DFT results

## Fr4MnCl6 [R-3c]
r²SCAN+U results
formation energy from the elements: -2.05 eV per atom

## lithium aluminum hydride [P2_12_12, No. 18]
DFT (r2SCAN) results
mass of H2 liberated in step 1 per unit mass of starting material: 5.31 %

## Sr2Ga2Te5 [Pna2_1, No. 33]
the learned potential PET-MAD, at its own relaxed structure and not DFT's results
volume after relaxation with a machine learning potential: 34.53 Å3/atom
formation energy from a machine learning potential at its own optimized geometries: -1.132 eV per atom
MLIP energy above competing phases (MLIP-relaxed structures): 36 meV/atom

## NaTlBr2F2 [R-3m, No. 166]
derived from G0W0@HSE06 results
ΔE_g (G₀W₀ − HSE06): 1.44 eV

## CrSeI [Pmmn, No. 59], transition: Curie
HSE06 fit to orders, Monte Carlo results
Curie point from an HSE06 fit to magnetic orderings: 173 K

## SrGdMnGeO6 [P2_1, No. 4]
r²SCAN+U results
formation energy from the elements: -2.75 eV per atom

## zinc tin antimonide [R3m, No. 160], temperature: 300, doping: 20
scattering in proportion to the density of states in r²SCAN with spin-orbit coupling results
thermopower at room temperature for electron doping of 10²⁰ cm⁻³ in the DOS scattering model: -28 μV K⁻¹
Seebeck coefficient at room temperature and a hole concentration of 10²⁰ cm⁻³ (scattering rate proportional to the DOS): -15 μV K⁻¹

## Cs2ScInF6 [Fm-3m, No. 225]
DFT (r2SCAN) results
mean atomic volume: 20.2 Å3/atom

## Mn2(NH3)(NH2)N [P-1, No. 2]
r²SCAN+rVV10 results
maximum local magnetic moment: 3.67 μ_B
magnetisation μ_0M: 0.00 T
FM stabilisation energy against the most favourable competing order: -503 meV per magnetic atom

## lithium rhodate(IV) [C2/m, No. 12], u: 2.7, bands: r2scan, kelvin: 600
r²SCAN+DMFT on the frontier bands at 600 K with U = 2.7 eV, paramagnetic results
PM-phase bandgap E_g with the frontier bands treated in DMFT: 0.0 eV
paramagnetic-state persistent on-site moment (one Cartesian component) from dynamical mean-field theory on the frontier bands: 0.9 μ_B

## Cr6PdGa4 [Cmc2_1, No. 36]
PBEsol+DMFT at 600 K with a fixed double counting, paramagnetic results
band gap of the paramagnetic state from DMFT: 0.0 eV
largest instantaneous local magnetic moment along one axis from DMFT: 4.06 μ_B
largest dynamically screened local magnetic moment along a single axis in the paramagnetic phase (DMFT): 3.89 μ_B

## Rh2RuTe6 [Pnma]
r²SCAN+rVV10 results
mass per unit volume: 8.37 g cm⁻³
decomposition energy ΔE_d (compound minus competing phases): 21 meV/atom
cohesion energy: 4.14 eV per atom
DOS(E_F): 0.32 per eV per atom

## LiAsF6 [R-3]
r²SCAN+rVV10 results
calculated band gap E_g: 6.74 eV

## V11Mn8Al5 [P4/nmm]
DFT (r2SCAN) results
net spin moment: 0.51 μ_B/atom

## YbSiN2 [P2_1/c, No. 14]
hybrid DFT (HSE06) results
calculated E_g^dir: 2.77 eV

## Sn2O4Se [P2, No. 3]
r²SCAN+rVV10 results
calculated E_g^dir: 0.52 eV

## perovskite ErScO3, (021) surface plane
DFT (r2SCAN) results
γ_surf: 1.64 J/m2

## Y3MoN5 [Pnma]
DFT (r2SCAN) results
net spin moment: 0.00 μ_B/atom

## Ni9N [C2/m, No. 12]
DFT (r2SCAN) results
mass per unit volume: 8.82 g cm⁻³
decomposition energy ΔE_d (compound minus competing phases): 56 meV/atom
cohesion energy: 4.61 eV per atom
DOS(E_F): 0.92 per eV per atom

## Ni3Ga2Sb4 [P2_1/m, No. 11]
r²SCAN+rVV10 results
formation energy from the elements: -0.24 eV per atom

## SrTaSO7 [P-1, No. 2]
DFT (r2SCAN) results
net spin moment: 0.00 μ_B/atom

## HfFe3Ag2As4 [Pm]
r²SCAN+rVV10 results
mean atomic volume: 16.7 Å3/atom

## DyPtAu [P-62m, No. 189]
DFT (r2SCAN) results
shear modulus G: 30 GPa
Young's modulus (Y): 84 GPa

## SrPdIn4 [Cmcm, No. 63]
DFT (r2SCAN) results
net spin moment: 0.00 μ_B/atom